formula	symmetry	method	result
ScFe12	I4/mmm	DFT (r2SCAN)	3d-projected local density of states at the Fermi level per eV per scandium atom 0.23; 3d-projected local density of states at the Fermi level per eV per iron atom 0.39
Ba3Pd3Au2	Cmcm	DFT (r2SCAN)	5d-projected local density of states at the Fermi level per eV per barium atom 0.39; 4d-projected local density of states at the Fermi level per eV per palladium atom 0.23; 5d-projected local density of states at the Fermi level per eV per gold atom 0.076